Simulation summary

Within PBEsol on r2SCAN+rVV10 geometries, an MFM capacitor at V = 0 (film: Pca21 Hf0.5Zr0.5O2 (001), both electrodes: TiN (111) with N termination) (8 cation planes thick, ordered alloy, rock-salt TiN strained to fit the film, abrupt single-domain model, polarization counted from cubic fluorite, with 1 O added for each outermost cation at its top interface, polarized toward the top interface) (remark: the same calculation in HSE06 missed its lab check; an electrode reconstructed) is found to have an electron barrier (interface that the polarization points away from) of 1.85 eV, an electron barrier (interface that the polarization points toward) of 2.01 eV, a hole barrier (interface that the polarization points away from) of 2.18 eV and a hole barrier (interface that the polarization points toward) of 2.03 eV.
Within RPBE on r2SCAN+rVV10 geometries, (001)-oriented polar orthorhombic Hf0.5Zr0.5O2 (space group Pca2_1) between short-circuited (110)-oriented tungsten electrodes (8-cation-layer film, cation-ordered, strained bcc W electrodes matching the film, abrupt single domain, cubic fluorite taken as zero polarization, Ta in place of W in the top electrode's first plane, the top interface at the tail of P) (remark: the same calculation in HSE06 missed its lab check) is found to have an electron barrier (interface that the polarization points away from) of 1.20 eV, an electron barrier (interface that the polarization points toward) of 1.82 eV, a hole barrier (interface that the polarization points away from) of 2.97 eV and a hole barrier (interface that the polarization points toward) of 2.35 eV.